Calculated properties

## ordered Mg0.5Zn0.5GeO2 in No. 65
PBE results
E_f: -1.21 eV atom⁻¹

## Cr3AlO4Cl4 in Amm2
rev-vdW-DF2 results
E_f: -1.93 eV atom⁻¹